VMoN2 (P63/mmc), (10-10) surface, 4.8 Å film; DFT-r2SCAN; density of states within about 0.2 eV of the Fermi energy 0.540 states/eV per atom
TiW (Cmmm), (0 1 0)-oriented surface, 11.3-Å-thick slab; DFT-PBEsol; density of states within about 0.2 eV of the Fermi energy 1.373 states/eV per atom
Hg2PI (R3m); DFT (LDA) (remark: doubtful); density of states within about 0.2 eV of the Fermi energy 0.073 states/eV per atom
CoNiGeSi (P21/m), (0 0 1)-oriented surface, 5.9-Å-thick slab; optB88-vdW; density of states within about 0.2 eV of the Fermi energy 0.671 states/eV per atom
Ni2GeSi (P21/m), (0 0 1)-oriented surface, 17.0-Å-thick slab; DFT-PBE; density of states within about 0.2 eV of the Fermi energy 0.347 states/eV per atom
BaSrMg2, (010) thin film, slab thickness of about 8 Å, indexed in the ordered cell, Ba atoms nearest the surface replaced with La; DFT-PBE; density of states within about 0.2 eV of the Fermi energy 1.139 states/eV per atom
Ti4CN3 (C2/m), (0 1 0)-oriented surface, 7.5-Å-thick slab; DFT (LDA) (remark: doubtful); density of states within about 0.2 eV of the Fermi energy 0.377 states/eV per atom
cerium monosulfide (CeS) (Fm-3m), (1 1 0)-oriented surface, 5.9-Å-thick slab; DFT-PBEsol; density of states within about 0.2 eV of the Fermi energy 3.390 states/eV per atom
TaNbN2 (P-6m2); DFT (LDA); density of states within about 0.2 eV of the Fermi energy 0.079 states/eV per atom
CoRu (R-3m), (11-20)-oriented surface, 9.0-Å-thick slab; DFT (LDA); density of states within about 0.2 eV of the Fermi energy 1.641 states/eV per atom; spin polarization ratio near the Fermi energy -5.71 %; maximum local spin moment 1.309 μ_B
germanium triphosphide (GeP3) (R-3m); DFT-PBEsol; density of states within about 0.2 eV of the Fermi energy 0.217 states/eV per atom
Ni3Fe, (111) film, about 8 Å thick, with Co for the outermost Ni; DFT-r2SCAN; density of states within about 0.2 eV of the Fermi energy 0.657 states/eV per atom; maximum local spin moment 3.064 μ_B
orthorhombic palladium monogermanide, (0 0 1)-oriented surface, 6.2-Å-thick slab; DFT-PBEsol; density of states within about 0.2 eV of the Fermi energy 0.506 states/eV per atom
LiFeAs (P4/nmm), (100) surface, 5.7 Å film; vdW-DF-C09; density of states within about 0.2 eV of the Fermi energy 0.769 states/eV per atom; spin polarization ratio near the Fermi energy -25.83 %; maximum local spin moment 1.867 μ_B
MnP-type nickel monosilicide (Pnma); DFT-PBE; density of states within about 0.2 eV of the Fermi energy 0.263 states/eV per atom
NbNBr (P3m1); PBE+D3(BJ); density of states within about 0.2 eV of the Fermi energy 1.087 states/eV per atom; mean Fermi velocity ⟨v_F⟩ 2.125 10⁵ m/s
Sc2In (P63/mmc), (10-10)-oriented surface, 8.6-Å-thick slab; DFT (LDA); density of states within about 0.2 eV of the Fermi energy 1.030 states/eV per atom
TiRuNiAl (P4mm), (1 1 0)-oriented surface, 6.5-Å-thick slab; DFT (LDA); density of states within about 0.2 eV of the Fermi energy 0.508 states/eV per atom
PtNiCu2 (C2/m); DFT-r2SCAN; density of states within about 0.2 eV of the Fermi energy 0.566 states/eV per atom
ScGaAl2P4 (P4/mmm); WC; density of states within about 0.2 eV of the Fermi energy 0.286 states/eV per atom
TiTaC (R3m), (11-20) surface, 6.2 Å film; DFT-PBEsol; density of states within about 0.2 eV of the Fermi energy 0.932 states/eV per atom
PdNiIn3 (P3m1); revPBE; density of states within about 0.2 eV of the Fermi energy 0.305 states/eV per atom
WGeSn (C2/m), (100) surface, 13.0 Å film; DFT-r2SCAN; density of states within about 0.2 eV of the Fermi energy 0.558 states/eV per atom
B1 niobium(IV) carbide; WC; density of states within about 0.2 eV of the Fermi energy 0.370 states/eV per atom; mean Fermi velocity ⟨v_F⟩ 8.056 10⁵ m/s